Computed values

KAuSeS [Pmc2$_1$] was studied in PBEsol+D3(BJ) (remark: doubtful: it includes the strain energy of another functional's geometry), where its ΔH$_{mix}$ relative to KAuSe$_2$ (P4/mbm) and KAuS$_2$ (P4/mbm) equals 3.310 meV/atom.